| compound | system | method | remark | result |
|---|---|---|---|---|
| gaseous LaCl2(OiPr) | name: dichloro(isopropoxo)lanthanum | binary-encounter-Bethe (BEB) theory on G0W0 levels//ωB97X-D3(BJ) | not checked against measurements | total electron-impact ionization cross section at 12 eV 0.871 Å²; total electron-impact ionization cross section at 15 eV 3.97 Å²; total electron-impact ionization cross section at 20 eV 9.28 Å²; total electron-impact ionization cross section at 30 eV 16.4 Å²; total electron-impact ionization cross section at 50 eV 22.1 Å²; total electron-impact ionization cross section at 70 eV 23.2 Å² |
| gaseous TaCl5(thf) | name: pentachloro(tetrahydrofuran)tantalum | binary-encounter-Bethe (BEB) theory on G0W0 levels//ωB97X-D3(BJ) | not checked against measurements | total electron-impact ionization cross section at 12 eV 0.774 Å²; total electron-impact ionization cross section at 15 eV 4.85 Å²; total electron-impact ionization cross section at 20 eV 12.9 Å²; total electron-impact ionization cross section at 30 eV 23.9 Å²; total electron-impact ionization cross section at 50 eV 32.6 Å²; total electron-impact ionization cross section at 70 eV 34.2 Å² |
| gaseous GaH3(OH2) | name: aquatrihydridogallium | binary-encounter-Bethe (BEB) theory on G0W0 levels//ωB97X-D3(BJ) | not checked against measurements | total electron-impact ionization cross section at 12 eV 0.404 Å²; total electron-impact ionization cross section at 15 eV 1.28 Å²; total electron-impact ionization cross section at 20 eV 2.77 Å²; total electron-impact ionization cross section at 30 eV 4.87 Å²; total electron-impact ionization cross section at 50 eV 6.62 Å²; total electron-impact ionization cross section at 70 eV 7.03 Å² |
| gaseous RuO2H | name: hydridodioxoruthenium | binary-encounter-Bethe (BEB) theory on G0W0 levels//ωB97X-D3(BJ) | not checked against measurements | total electron-impact ionization cross section at 12 eV 0.152 Å²; total electron-impact ionization cross section at 15 eV 0.885 Å²; total electron-impact ionization cross section at 20 eV 2.67 Å²; total electron-impact ionization cross section at 30 eV 5.19 Å²; total electron-impact ionization cross section at 50 eV 7.49 Å²; total electron-impact ionization cross section at 70 eV 8.22 Å² |
| gaseous SnCl3(OSiMe3) | name: trichloro(trimethylsiloxo)tin | binary-encounter-Bethe (BEB) theory on Hartree-Fock orbitals with an ωB97M-V threshold | not checked against measurements | total electron-impact ionization cross section at 12 eV 0.384 Å²; total electron-impact ionization cross section at 15 eV 2.09 Å² |
| gaseous Nb(CF3)Cl4 | name: tetrachloro(trifluoromethyl)niobium | binary-encounter-Bethe (BEB) theory on Hartree-Fock orbitals with an ωB97M-V threshold | not checked against measurements | total electron-impact ionization cross section at 12 eV 0.0969 Å²; total electron-impact ionization cross section at 15 eV 1.03 Å²; total electron-impact ionization cross section at 20 eV 4.79 Å²; total electron-impact ionization cross section at 30 eV 10.9 Å²; total electron-impact ionization cross section at 50 eV 16.6 Å²; total electron-impact ionization cross section at 70 eV 18.4 Å² |
| gaseous Si3Cl8 | name: octachlorotrisilane | binary-encounter-Bethe (BEB) theory on G0W0 levels//ωB97X-D3(BJ) | not checked against measurements | total electron-impact ionization cross section at 12 eV 0.294 Å²; total electron-impact ionization cross section at 15 eV 4.03 Å²; total electron-impact ionization cross section at 20 eV 12.8 Å²; total electron-impact ionization cross section at 30 eV 24.5 Å²; total electron-impact ionization cross section at 50 eV 33.4 Å²; total electron-impact ionization cross section at 70 eV 34.7 Å² |
| gaseous Ga(SiCl3)Cl2 | name: dichloro(trichlorosilyl)gallium | binary-encounter-Bethe (BEB) theory on G0W0 levels//ωB97X-D3(BJ) | not checked against measurements | total electron-impact ionization cross section at 12 eV 0.160 Å²; total electron-impact ionization cross section at 15 eV 2.65 Å²; total electron-impact ionization cross section at 20 eV 8.11 Å²; total electron-impact ionization cross section at 30 eV 15.2 Å²; total electron-impact ionization cross section at 50 eV 20.8 Å²; total electron-impact ionization cross section at 70 eV 21.7 Å² |
| gaseous CCl2BrI | name: bromodichloroiodomethane | binary-encounter-Bethe (BEB) theory on G0W0 levels//ωB97X-D3(BJ) | not checked against measurements | total electron-impact ionization cross section at 12 eV 0.976 Å²; total electron-impact ionization cross section at 15 eV 3.76 Å²; total electron-impact ionization cross section at 20 eV 8.19 Å²; total electron-impact ionization cross section at 30 eV 13.8 Å²; total electron-impact ionization cross section at 50 eV 17.7 Å²; total electron-impact ionization cross section at 70 eV 18.0 Å² |
| gaseous FeOF | name: fluorooxoiron | binary-encounter-Bethe (BEB) theory on G0W0 levels//ωB97X-D3(BJ) | not checked against measurements; a ground state's spin is unsure | total electron-impact ionization cross section at 12 eV 0.0319 Å²; total electron-impact ionization cross section at 15 eV 0.508 Å²; total electron-impact ionization cross section at 20 eV 1.68 Å²; total electron-impact ionization cross section at 30 eV 3.46 Å²; total electron-impact ionization cross section at 50 eV 5.28 Å²; total electron-impact ionization cross section at 70 eV 6.00 Å² |
| gaseous ZrCl3(OMe) | name: trichloro(methoxo)zirconium | binary-encounter-Bethe (BEB) theory on Hartree-Fock orbitals with an ωB97M-V threshold | not checked against measurements | total electron-impact ionization cross section at 12 eV 0.128 Å²; total electron-impact ionization cross section at 15 eV 1.68 Å² |
| gaseous nPrOH | name: 1-propanol | binary-encounter-Bethe (BEB) theory on G0W0 levels//ωB97X-D3(BJ) | not checked against measurements | total electron-impact ionization cross section at 12 eV 0.0895 Å²; total electron-impact ionization cross section at 15 eV 0.983 Å²; total electron-impact ionization cross section at 20 eV 3.26 Å²; total electron-impact ionization cross section at 30 eV 6.85 Å²; total electron-impact ionization cross section at 50 eV 9.96 Å²; total electron-impact ionization cross section at 70 eV 10.7 Å² |
| gaseous RhClBr | name: bromochlororhodium | binary-encounter-Bethe (BEB) theory on Hartree-Fock orbitals with an ωB97M-V threshold | not checked against measurements | total electron-impact ionization cross section at 12 eV 0.348 Å² |
| gaseous YCl3(py) | name: trichloro(pyridine)yttrium | binary-encounter-Bethe (BEB) theory on G0W0 levels//ωB97X-D3(BJ) | not checked against measurements | total electron-impact ionization cross section at 12 eV 0.837 Å²; total electron-impact ionization cross section at 15 eV 4.73 Å²; total electron-impact ionization cross section at 20 eV 10.9 Å²; total electron-impact ionization cross section at 30 eV 19.4 Å²; total electron-impact ionization cross section at 50 eV 26.2 Å²; total electron-impact ionization cross section at 70 eV 27.4 Å² |
| gaseous TaClBr4 | name: tetrabromochlorotantalum | binary-encounter-Bethe (BEB) theory on G0W0 levels//ωB97X-D3(BJ) | not checked against measurements | total electron-impact ionization cross section at 12 eV 1.02 Å²; total electron-impact ionization cross section at 15 eV 5.07 Å²; total electron-impact ionization cross section at 20 eV 11.6 Å²; total electron-impact ionization cross section at 30 eV 19.3 Å²; total electron-impact ionization cross section at 50 eV 24.4 Å²; total electron-impact ionization cross section at 70 eV 24.8 Å² |
| gaseous (SiMe2O)3 | name: hexamethylcyclotrisiloxane | binary-encounter-Bethe (BEB) theory on G0W0 levels//ωB97X-D3(BJ) | not checked against measurements | total electron-impact ionization cross section at 12 eV 0.497 Å²; total electron-impact ionization cross section at 15 eV 3.21 Å²; total electron-impact ionization cross section at 20 eV 10.8 Å²; total electron-impact ionization cross section at 30 eV 21.6 Å²; total electron-impact ionization cross section at 50 eV 30.4 Å²; total electron-impact ionization cross section at 70 eV 32.4 Å² |
| gaseous GeOF | name: fluorooxogermanium | binary-encounter-Bethe (BEB) theory on G0W0 levels//ωB97X-D3(BJ) | not checked against measurements | total electron-impact ionization cross section at 12 eV 0.0397 Å²; total electron-impact ionization cross section at 15 eV 0.511 Å²; total electron-impact ionization cross section at 20 eV 1.67 Å²; total electron-impact ionization cross section at 30 eV 3.45 Å²; total electron-impact ionization cross section at 50 eV 5.13 Å²; total electron-impact ionization cross section at 70 eV 5.67 Å² |